DFT results

Cu at the Σ11 (332)[1-10] symmetric tilt grain boundary in bcc Mo, on a Mo site at a distance of 3.8 Å from the grain boundary plane, 1 solute atom per 0.93 nm² of boundary; r2SCAN (remark: this method missed its lab check); solute binding energy relative to a substitutional site in bulk Mo, negative if bound: -0.13 eV